DFT results

formula, symmetry, system, theory, remark, result, lab value
Pb4GeSeTe4, R3m, -, PBE, -, mh* (harmonic average over directions) 0.194 m₀, -
MgZnO2, Cmmm, "(100) surface, 15.7 Å film", PET-OMat-S (machine-learned potential), -, surface energy σ 2.55 J/m^2, -
gamma-CaSO₄, P6₂22, "neutral native S interstitial (Sᵢ), 36-atom simulation cell, with respect to the elemental phases", PW91, doubtful: it includes the strain energy of another functional's geometry, defect formation energy 2.62 eV, -
Ag₂O₃, Fdd2, "(010)-oriented surface, 9.7 Å slab", SevenNet-l3i5 (machine-learned potential), -, surface energy σ 0.84 J/m^2, -
Cs₂SnI₆ double perovskite, -, "neutral Cs vacancy (V_Cs), 36-atom simulation cell, with respect to the elemental phases", PBE, -, defect formation energy 4.10 eV, -
galena (PbS), -, "(001)-oriented surface, 14.9 Å slab", HSE06, -, calculated lowest direct band-gap energy E_dir 1.366 eV, "bulk PbS (rocksalt, Fm-3m): smallest direct gap = 0.41 eV (300 K)"
BaCaW2O8, I-4, -, PBE, doubtful: it includes the strain energy of another functional's geometry, E_form -2.69 eV atom⁻¹, -
zinc-blende InSb, -, "(110)-oriented surface, 9.2 Å slab", WC, -, VBM depth below vacuum 4.47 eV, "ionisation energy = 4.77 eV (single crystal, (110) face, 300 K, p-type, 5e14 cm-3, photoelectric emission)"
quartz (SiO₂), P3₂21, "(0001)-oriented surface, 10.9 Å slab", HSE06@PBE, -, VBM depth below vacuum 9.75 eV, SiO2 (amorphous): ionisation energy = 9.4 eV
rhombohedral AgSbTe₂, -, "(11-20)-oriented surface, 8.7 Å slab", PBE, -, average distance from each atom to its closest neighbor 2.786 Å; slab thickness between the outermost nuclei 7.118 Å; smallest interatomic separation 2.717 Å, -
La8O4Se7S, P1, -, MACE-MPA-0 (machine-learned potential), -, E_form -2.65 eV atom⁻¹, -
Ba₂InBi, Amm2, -, PBE, -, cell length a 4.893 Å; b-axis length 5.321 Å; c 12.98 Å; density ρ 5.880 g/cm^3; average distance from each atom to its closest neighbor 3.431 Å; smallest interatomic separation 3.175 Å, -
Cd₂SSe, Cm, -, SCAN, -, calculated largest gap near EF 1.147 eV; calculated energy separation between the highest filled and lowest empty states 1.147 eV, -
Al₂PAs, R3m, "(11-20)-oriented surface, 5.9 Å slab", r2SCAN, -, calculated electronic band gap 0.54 eV, -
In2TeSe, R3m, "sheet, 3 layers", PBE+D4, -, me* 0.13 m₀, -
TiMo₃CN₃, P3m1, -, r2SCAN, -, electronic DOS in a window of about ±0.4 eV centered on the Fermi energy 0.484 states/eV per atom, -
trigonal BaSi₂, P-3m1, "(11-20)-oriented surface, 4.0 Å slab", LDA, -, electronic DOS in a window of about ±0.2 eV centered on the Fermi energy 0.441 states/eV per atom, -
alpha-TiNBr, -, "Br-site S (S_Br), 25% S doping", SCAN, "doubtful: the moment doesn't fit the electron count, so bands are partly filled on this k-mesh", total magnetic moment per cell 0.847 Bohr magnetons; largest local magnetic moment (spin contribution) 0.417 Bohr magnetons, -
ZrSnS2Te2, P3m1, "La substituting for Zr, 1 in 4", PBE+D3(BJ), -, substitutional energy -0.48 eV, -
CdZnGeO₄, Pmma, -, PBEsol, -, me* 0.17 m₀, -
ScTaO₄, P-1, "(010)-oriented surface, 5.1 Å slab", MACE-MPA-0 (machine-learned potential), -, surface energy σ 1.63 J/m^2, -
PdPtF₆, R-3, "(11-20)-oriented surface, 13.2 Å slab", PBEsol, -, work function 7.93 eV, -
BaAg2SnS4, I222, "(001) surface, 8.3 Å film", MACE-MPA-0 (machine-learned potential), -, surface energy σ 0.23 J/m^2, -
4H-SnS₂, -, "sheet, 1L", PBE+D3(BJ), -, energy of cleavage 0.32 J/m^2, -